| crystal | system | functional | remark | Bader charge of Cu (ground state) [e] | Bader charge of Cu (with the core hole, counting its charge) [e] | range of the initial-state Cu 2p3/2 shifts over the like atoms (highest less lowest) [eV] |
|---|---|---|---|---|---|---|
| pristine copper (100) substrate | surface Cu atom (bonded to 8 Cu, and to C of the adsorbate; 0.1 Å above the adsorbate-free surface's top heavy atom; one of 3 alike) beside the adsorbed product of the step CoCp(CO)2 → Co(C5H5)(CO)* + CO*, coverage 0.99 per nm² | r2SCAN on r2SCAN+rVV10 geometries | the product may have lower forms | 0.11 | 0.56 | 0.50 |